Simulation summary

With r2SCAN meta-GGA, we obtain for YMg₄Al₂ [No. 65] a colour CIELAB (L*) of 85, a colour CIELAB (a*) of 2, a colour CIELAB (b*) of -2 and a colour CIELAB (C*) of 3.
Calculations on Ca₇As₃N₂ [No. 65] with r2SCAN+rVV10 yield a volume of 22 Å³/atom.